PBEsol gives Ba-doped antipolar orthorhombic Pbca Hf0.5Zr0.5O2 with 6.25% Ba on the cation sites and 3.12% charge-compensating O vacancies on the O sites (+2% biaxial strain relative to the polar phase's (001) plane, lowest-energy orientation for this phase, one Hf15Zr15Ba2O62 SQS cell) (remark: not checked against measurements) an energy relative to the polar Pca21 film of -36.7 meV per formula unit.
PBEsol gives P42/nmc tetragonal HfO2, Gd on 6.25% of cation sites, compensating O vacancies on 1.56% of O sites (-2% biaxial strain relative to the polar phase's (111) plane, lowest-energy orientation for this phase, one Hf30Gd2O63 SQS cell) (remark: the same calculation in r2SCAN+rVV10 missed its lab check; the tetragonal cell is distorted, and is tetragonal only on average) an energy relative to the polar Pca21 film of -0.8 meV per formula unit.